| Crystal | Symmetry | System | Method | Remark | Enthalpy of formation [eV per atom] |
|---|---|---|---|---|---|
| GaNbTe<sub>2</sub> | P-3m1, No. 164 | - | DFT (PBE) | - | -0.2 |
| PtZnSn<sub>2</sub> | P-3m1, No. 164 | - | DFT (PBE) | - | -0.3 |
| Sr<sub>2</sub>BiNbO<sub>6</sub> | Amm2, No. 38 | - | DFT (PBEsol) | doubtful: it includes the strain energy of another functional's geometry | -2.5 |
| Ca2NF | P-3m1 | - | PET-MAD-S 1.6+D3(BJ) (machine-learned potential) | - | -2.2 |
| MgIn<sub>3</sub> | P4/mmm, No. 123 | P4/mmm before relaxation | DFT-LDA | - | 0.0 |
| CdPb<sub>3</sub>O<sub>4</sub> | P4mm, No. 99 | - | PBE+D3 | doubtful: it includes the strain energy of another functional's geometry | -0.9 |
| Ir8GeSi7 | Cm | - | DFT-LDA | doubtful: it includes the strain energy of another functional's geometry | -0.7 |
| CsRbMgSe2 | P-4m2 | - | PET-OMat-S+D3(BJ) (machine-learned potential) | - | -0.8 |
| HgSbSe2 | R-3m | - | DFT (PBE) | - | -0.1 |
| Hf<sub>2</sub>VTiSi<sub>4</sub> | Pm, No. 6 | - | SevenNet-0 (machine-learned potential) | - | -0.7 |
| Co<sub>6</sub>TaGeSi | P-6, No. 174 | in the ferromagnetic phase | DFT-LDA | doubtful: it includes the strain energy of another functional's geometry | -0.2 |
| TiP-type ZrAs | P6<sub>3</sub>/mmc, No. 194 | - | DFT (PBEsol) | - | -1.2 |
| CoPtNi<sub>6</sub>Si<sub>4</sub> | Pm, No. 6 | - | MACE-MPA-0 (machine-learned potential) | - | -0.5 |
| Ti3W3Al2C4 | P3m1 | - | revPBE | doubtful: it includes the strain energy of another functional's geometry | -0.4 |
| FeCoNi<sub>2</sub> | R-3m, No. 166 | - | AM05 | - | 0.0 |
| SbScO3 | P4mm | - | rev-vdW-DF2 | - | -2.4 |